Calculated properties

Q: What does rev-vdW-DF2 give for an isolated Ti adatom on the 4H SiC(0001) surface in which each top Si atom carries a single H (with any surface reaction taken into account) (remark: the same calculation in r2SCAN+rVV10 missed its lab check; it reacts with the surface, and a lower structure may well be missing)?
A: The E_b = E_slab + E_atom − E_slab+atom is 2.31 eV.

Q: What does one-shot HSE06 on r²SCAN+rVV10 orbitals and geometries give for a polar o-phase (Pca21) Hf₀.₅Zr₀.₅O₂ (001) film with 6 layers of metal ions and vacuum on both sides (polarization along c, Hf and Zr on alternating planes, (1×2) surface cell of 53 Å² with 1 extra F⁻ on the positive side and 1 F on O sites on the negative side) (remark: not checked against measurements; the k-mesh can miss a band edge)?
A: The EA (bulk band edge, negative polar face) is 2.76 eV.

Task: estimate the r²SCAN with HSE06 band edges result for vanadium (V, which isn't a vacancy) on Si's site in ZrSiO4 [I41/amd] (remark: such peaks were too low in GaN; this method missed its lab check on levels).
Answer: emission peak energy for radiative hole capture in charge state 0 2.43 eV

Task: estimate the binary-encounter-Bethe (BEB) theory on G0W0 levels//ωB97X-D3(BJ) result for gaseous Fe(NO) (name: nitrosyliron) (remark: not checked against measurements; a ground state's spin is unsure; spin-contaminated).
Answer: total electron ionization (EI) cross-section maximum 7.43 Å² and electron energy E_max at peak ionization cross section 88 eV

Q: What does harmonic transition-state theory on RPBE//rev-vdW-DF2 give for the reaction Rh(acac)3* → Rh(acac)2* + acac* on Rh(111) precovered with 0.6 acac per nm² (1.57 nm² cell, acac: acetylacetonate) (remark: an earlier saddle may be higher; may be too fast, as any rise to the separated fragments isn't counted; the reactant is unbound in this method, so this means little)?
A: The log₁₀ of the forward rate constant k_f (s⁻¹) at 200 °C is -2.4, the log₁₀ of the forward rate constant k_f (s⁻¹) at 300 °C is 0.4 and the log₁₀ of the forward rate constant k_f (s⁻¹) at 400 °C is 2.4.

Task: estimate the r²SCAN+rVV10//rev-vdW-DF2 result for HCO* dissociating to CO* + H* on Al/Cu-terminated η2-CuAl(001) (b < c < a) (remark: not checked against measurements).
Answer: Δ_rE for separately adsorbed species 0.79 eV

Q: What does PBEsol ΔSCF on r²SCAN geometries give for the (Cd_In–O_P) defect complex in indium(III) phosphide (charge 0, atom: P with 3 In at 2.53 to 2.56 Å and 1 Cd at 2.54 Å, 2.5 Å from the defect) (remark: such values missed their lab check, which had only other elements; HSE06 may give another structure; one k-point can split like atoms by about 0.3 eV)?
A: The P 2p core-level shift (CLS) referenced to the ideal bulk crystal is -0.19 eV.

Task: estimate the DFT-PBEsol result for the band of the C-C stretch of CH bonded to two C and Hf (the lower in wavenumber of 2 such; one mode per cell) at the reacting site before the step O-H* + O-Hf(C5H5)(NMe2)2* → (O)2Hf(C5H5)(NMe2)* + HNMe2 (earlier: HfCp(NMe2)3 binds at O-H and loses NMe2 as HNMe2) on OH-terminated amorphous SiO₂ (4.1 OH nm⁻²) (lateral cell size 1.5 nm²) (remark: such values missed their lab check in r2SCAN+rVV10; one small patch, and a learned potential made the glass).
Answer: harmonic frequency 1135 1/cm

Task: estimate the r²SCAN+rVV10 result for Se-for-anion substituted P42/nmc HfO₂, 3.12% of the anion sites (supercell of Hf₃₂O₆₂Se₂, σ_ij = 0 for all components) (remark: not checked against measurements; the tetragonal cell is distorted, and is tetragonal only on average).
Answer: average high-frequency dielectric constant ε_∞ 4.93

Q: What does r²SCAN with semicore states give for an In atom (bonded to 5 O at 2.06 to 2.20 Å) in amorphous 4:1:1 indium-gallium-zinc oxide (quenched sample no. 6, free of defects) (remark: such values missed their lab check, which had only other elements; a learned potential made the glass; the sign means little, as η is near 1)?
A: The C_Q(¹¹⁵In) is 95 MHz.

Q: What does PBE0-D3(BJ)//ωB97X-D3(BJ) give for the gas-phase abstraction Ni(Me-amd)2 + CH3 → Ni(CH3NC(CH3)NCH2)(Me-amd) + CH4 (Me-amd: N,N'-dimethylacetamidinate) (remark: the same calculation in ωB97M-V missed its lab check on activation energies)?
A: The activation enthalpy at 298 K relative to the separated reactants on the doublet surface is 10.2 kJ mol⁻¹.

Q: What does DFT (r2SCAN) give for vacancy-compensated Ho-doped Pca2₁ Hf₀.₅Zr₀.₅O₂, Ho on 12.5% of cation sites and vacancies on 3.12% of O sites (at zero stress, single quasirandom Hf₁₄Zr₁₄Ho₄O₆₂ supercell without domain walls, tensor axes: 1 long axis, 3 along P (P = 0 in fluorite)) (remark: not checked against measurements)?
A: The stiffness coefficient C44 is 74 GPa, the stiffness coefficient C55 is 58 GPa and the stiffness coefficient C66 is 97 GPa.

Task: estimate the DD-PBE0 on HSE06 geometries result for Tiᵢ in gallium(III) arsenide (charge state +1, total spin 3/2, approximate point group Td (-43m)).
Answer: spin population summed over all As atoms 0.64 electrons, spin population summed over all Ga atoms 0.41 electrons and spin population summed over all Ti atoms 1.96 electrons

Q: What does LAK on r²SCAN geometries give for F-43m BAs with [S_As] = 2.3×10²¹ cm⁻³ (6.25% of As sites) (without spin-orbit coupling, periodic arrangement of neutral dopant atoms, undoped bulk r2SCAN cell dimensions) (remark: the same calculation in HSE06 missed its lab check)?
A: The calculated band-gap change ΔE_g for jellium electron doping of the pure host to the same carrier concentration is -0.019 eV, the Drude effective mass of the pure host with as many conduction electrons on a homogeneous positive background is 0.419 m0 and the unscreened free-carrier plasma energy of the undoped crystal with as many electrons and a uniform neutralising background is 2.74 eV.

Q: What does PBEsol (partly with r²SCAN force constants) + T-matrix and Boltzmann transport give for Alᵢ in indium gallium zinc oxide [R3m] (ordered approximant, 1e20 defects/cc, each with charge +3, excl. free-carrier scattering, directional avg.) (remark: the same calculation in r2SCAN missed its lab check on dopants that give free carriers; the defect's scattering is probably a little low; the real, disordered material conducts heat much less well)?
A: The phonon thermal conductivity at 200 K is 20.7 W/(m K), the phonon thermal conductivity at 400 K is 10.9 W/(m K) and the phonon thermal conductivity at 600 K is 7.62 W/(m K).

Task: estimate the binary-encounter-Bethe (BEB) theory on Hartree-Fock orbitals with an ωB97M-V threshold result for gaseous GaMe3(thf) (name: trimethyl(tetrahydrofuran)gallium) (remark: this method missed its lab check).
Answer: total electron ionization (EI) cross-section maximum 23.4 Å²